Simulation summary

With r²SCAN, we obtain for the (100) surface of PtPdGe2 (Pmn21) (9.1 Å film) a work function of 4.82 eV. Calculations on a (001) surface slab of Ta₂NbSi₆ (~13 Å thick ({0001} of the parent hexagonal lattice), outermost Ta replaced by Hf) with GGA-PBEsol yield a work function of 3.57 eV. With LDA, we obtain for Br_Cl⁰ (site 1 of 2) in Li₅Cl₄Br (I4/mmm, no. 139) (50-site supercell, all Δμ = 0 relative to the elemental phases) (remark: doubtful: it includes the strain energy of another functional's geometry) an energy of formation of 0.41 eV. With GGA-PBE, we obtain for the (101̄0) face of wurtzite SiGe (slab thickness 13.6 Å, H-passivated) (remark: doubtful: it includes the strain energy of another functional's geometry) a surface formation energy with respect to the bulk and H₂ molecules of 0.237 J/m2. With GGA-PBEsol, we obtain for Cd_Ga in In₃GaSbP₃ (R3m, no. 160) (on 1 of 4 sublattice sites) (remark: doubtful: it includes the strain energy of another functional's geometry) a substitution energy of 0.77 eV. Calculations on Sr₂In₂GaPb (P3m1, no. 156) with PBE+D3 (remark: doubtful) yield an electronic density of states near the Fermi level (within about 0.4 eV) of 0.457 states/eV per atom. Calculations on MnCoPdNi (Pmm2) with revPBE yield a magnetic moment per atom of 1.58 Bohr magnetons per atom. Calculations on B1 lead sulfide with TPSS (remark: doubtful: it includes the strain energy of another functional's geometry) yield an E_f of -0.57 eV per atom. Measurements on it find a formation enthalpy of -100.4 kJ/mol, or -0.5203 eV/atom (298 K). Calculations on VMnB (Fmmm, no. 69) with GGA-PBEsol yield a calculated energy band gap of 0.00 eV. With PBE+D3(BJ), we obtain for a sheet of GaSe (P-6m2) (2 layers) a conduction band minimum below the vacuum level of 3.95 eV. Measurements on GaSe (phase not stated) find an electron affinity of 3.35 eV. Calculations on Li2Sb2SeS3 (Pm) with PET-OMat-S (machine-learned potential) (remark: doubtful: the cell and its end members may not have kept one structure) yield an E_mix (ref. LiSbS₂ and LiSbSe₂, both P21/m) of 6.382 meV/atom. Calculations on the (101) face of C16 Al₂Cu (9.4 Å thin film) with vdW-DF-cx yield an electronic density of states near the Fermi level (within about 0.2 eV) of 0.377 states/eV per atom. Calculations on the (112̄0) face of magnesium tin nitride (R3m, no. 160) (5.1 Å thin film) with GGA-PBEsol yield an average nearest-neighbor distance of 1.992 Å, a vertical distance between the film's topmost and bottommost nuclei of 3.539 Å and a shortest interatomic contact of 1.936 Å. Calculations on Fe_As⁰ in Na₂FeZnAs₂ (P4̄m2, no. 115) (24-site supercell, all Δμ = 0 relative to the elemental phases) with PET-OMat-S (machine-learned potential) (remark: not the ground state) yield an energy of formation of 2.77 eV. Calculations on the (111) face of L12 hafnium trialuminide (16.4 Å thin film) with r²SCAN (remark: doubtful: it includes the strain energy of another functional's geometry) yield a surface formation energy of 1.09 J/m2. With GGA-PBEsol, we obtain for V_Si⁰ in YRu₂Si₂ (I4/mmm, no. 139) (supercell size: 25 atoms) an electronic density of states near the Fermi level (within about 0.4 eV) of 0.678 states/eV per atom. With GGA-PBEsol, we obtain for a (001) film of TiGeSi (about 9 Å thick (on the ordered crystal's own axes), with C for the outermost Ge) an electronic density of states near the Fermi level (within about 0.2 eV) of 0.452 states/eV per atom. With GGA-PBE, we obtain for Pb substituting for Na in Cs2Na2PBr (P4mm) (25% Pb) a total magnetic moment per cell of 1 Bohr magnetons and a largest on-site spin moment of 0.069 Bohr magnetons. Calculations on the (112̄0) face of Cd₂SSe (R3̄m, no. 166) (4.0 Å thin film) with GGA-PBE yield a VBM depth below vacuum of 5.36 eV. Calculations on K₂ClBr (R3̄m, no. 166) with HSE yield a calculated energy band gap of 6.14 eV. With GGA-PBEsol, we obtain for the (110) face of MoGeSi (I4mm, no. 107) (4.6 Å thin film) (remark: doubtful: it includes the strain energy of another functional's geometry) a surface formation energy of 2.09 J/m2. With GGA-PBEsol, we obtain for a sheet of InGaSeTe (R3m) (2 layers) (remark: doubtful) a conduction band minimum below the vacuum level of 4.62 eV. Calculations on V_O⁰ (site 2 of 5) in In₂GeSiO₇ (Cm, no. 8) (33-site supercell, all Δμ = 0 relative to the elemental phases) with LDA yield an energy of formation of 3.76 eV. With r2SCAN+D3(BJ)-ATM, we obtain for a neutral Y interstitial in YAlO3 (R32) (40-atom cell) a calculated widest gap in the density of states around E_F of 2.707 eV and a calculated energy separation between the highest filled and lowest empty states of 0.608 eV.